At the HSE06-D3(BJ)//r²SCAN+rVV10 level, the reaction SiH3CH3(g) → SiH2CH3* + H* (dissociative adsorption) at neighbouring atoms of two dimers in one row (bare Si and bare Si) on hydrogen-passivated (2×1) reconstruction of the silicon (001) surface, outside the reaction site (2.36 nm² cell) (remark: not checked against measurements) shows an adsorption energy before reaction (negative if bound) of -0.44 eV and an energy of the product relative to the separated reactants of -2.64 eV.
At the HSE06-D3(BJ)//r²SCAN+rVV10 with a CCSD(T) cluster correction level, the etch step (*O)2SiCl2 + HF(g) → (*O)SiCl2F + *OH (HF breaking the Si-O back bond; once the site has reacted with 1 HCl) on (101) surface of α-cristobalite SiO2 with a single-silanol density of 4.9 nm⁻² (1.63 nm² cell) (remark: not checked against measurements) shows a reactant adsorption energy (negative if bound) of -0.59 eV and an E(product) − E(separated reactants) of 0.08 eV.